- orthorhombic TiCuAg₃Al (Amm2): revTPSS (remark: doubtful: it includes the strain energy of another functional's geometry) formation energy -0.1 eV per atom
- tetragonal Sn₅SSe₃Te (I4mm): AM05 (remark: doubtful: it includes the strain energy of another functional's geometry) formation energy -0.4 eV per atom
- tetragonal ZrCdMg₂ (P4/mmm): BEEF-vdW formation energy 0.0 eV per atom
- trigonal Co₂AgCu₂In (P3m1): HSE06 hybrid DFT (remark: doubtful: it includes the strain energy of another functional's geometry) formation energy 0.1 eV per atom
- monoclinic Mg₃HfSe₂Br₆ (P2₁/c): r2SCAN meta-GGA (remark: doubtful: it includes the strain energy of another functional's geometry) formation energy -1.6 eV per atom
- Li2Ba2SbBi (P-6m2): HSE06 hybrid DFT formation energy -1.1 eV per atom
- SrLi4Ge3 (P4/mmm): optB88-vdW formation energy -0.4 eV per atom
- monoclinic IrPt₂PdSi₄ (Pm): PET-OMat-S (machine-learned potential) formation energy -0.7 eV per atom